First-principles data

Task: estimate the r2SCAN result for BeS$_{4}$Zn$_{3}$ (No. 160).
Answer: bulk modulus divided by modulus of rigidity 2.07, longitudinal elastic wave velocity (v$_{l}$) 5.97 km s⁻¹, transverse acoustic velocity 3.24 km s⁻¹, mean sound speed 3.61 km s⁻¹, θ$_{Debye}$ 408 K and κ$_{ph}$,min 1.0 W m⁻¹ K⁻¹

Task: estimate the r²SCAN+U result for BaMn$_{4}$O$_{12}$Sr$_{3}$ (No. 187).
Answer: bulk modulus divided by modulus of rigidity 1.72, longitudinal elastic wave velocity (v$_{l}$) 6.55 km s⁻¹, transverse acoustic velocity 3.75 km s⁻¹, mean sound speed 4.16 km s⁻¹, θ$_{Debye}$ 542 K and κ$_{ph}$,min 1.5 W m⁻¹ K⁻¹